Calculated properties

Calculations on an ordered Hg$_{0.5}$Zn$_{0.5}$S(010) slab (No. 31) (8.0 Å thick) with DFT-HSE06 yield a calculated electronic band gap of 2.32 eV.

With EAM (force field), we obtain for CoAgAl$_2$ (No. 164) (remark: doubtful: it relaxed to a cell whose proportions differ from the given one's by over 8%) a volume per atom of 15.4 Å³/atom.